First-principles data

Task: estimate the AM05 result for wurtzite BeS (P6$_3$mc, no. 186) (+2% biaxial strain in the (0001) plane, other dimensions held).
Answer: calculated E$_{gap}$ 3.8 eV
When unstrained BeS (F-43m) is measured, the band gap is 5.5 eV.

Q: What does DD-r2SCANH give for K₂InBiI₄Br₂ (P1)?
A: The calculated E$_{gap}$ is 2.5 eV.

Q: What does HSE give for AgCuAlTe3 (P1) (on the lattice of AgMnAlTe3)?
A: The calculated E$_{gap}$ is 0.0 eV.

Task: estimate the HSE result for BaSr3Zn2 (P4mm) (+1% uniaxial strain along [001]).
Answer: calculated E$_{gap}$ 0.0 eV

Task: estimate the r2SCAN+D3(BJ)-ATM result for GeAsSe (Pnna) (-1.5% biaxial strain in the (001) plane).
Answer: calculated E$_{gap}$ 2.0 eV

Q: What does HSE give for Cu$_2$CdGeSe$_3$Te (Cm, no. 8) (+0.5% uniaxial strain along [010])?
A: The calculated E$_{gap}$ is 0.8 eV.

Q: What does WC give for Cu$_2$CdHfS$_2$Se$_2$ (Fmm2, no. 42)?
A: The calculated E$_{gap}$ is 1.1 eV.

Q: What does GW (G₀W₀@r2SCAN) give for ordered RhAsSe$_{0.75}$S$_{0.25}$ (R3, no. 146)?
A: The calculated E$_{gap}$ is 1.7 eV.